When cubic SrVO3 (Pm-3m) (+2.25% shear strain between [110] and [001]) is calculated with revTPSS (remark: doubtful), the energy relative to the unstrained structure is 2.129 meV per atom and the σ$_{shear}$ is 2.656 GPa.
When Co4N (Pm-3m) (+1.5% biaxial strain in the (001) plane) is calculated with SevenNet-l3i5 (machine-learned potential), the energy relative to the unstrained structure is 3.168 meV per atom and the average in-plane normal stress (+ tensile, − compressive) is 3.353 GPa.
When monoclinic AgSe$_{2}$O$_{5}$ (C2/c, monoclinic) (-1.5% biaxial strain parallel to (001)) is calculated with r2SCAN+D3(BJ), the energy relative to the unstrained structure is 1.640 meV per atom and the average in-plane normal stress (+ tensile, − compressive) is -0.950 GPa.
When tetragonal Al$_{5}$Zn$_{3}$Sr$_{2}$ (P$\bar{4}$m2, tetragonal) (+1.5% biaxial strain parallel to (110)) is calculated with PET-OMAD-S (machine-learned potential), the energy relative to the unstrained structure is 3.064 meV per atom and the average in-plane normal stress (+ tensile, − compressive) is 1.551 GPa.